We ran LAK on r²SCAN geometries on an O atom (bonded to 3 In; 3.44 Å from the defect) at an O vacancy (charge 0; the missing O was bonded to 3 In and 1 Zn; nearest metals Zn at 1.6 Å, In at 1.6 Å, In at 2.3 Å, In at 2.5 Å and Ga at 3.6 Å) in amorphous InGaZnO4 (remark: such values missed their lab check; a learned potential made the glass) and found that its quadrupole coupling C_Q of ¹⁷O is 4.20 MHz.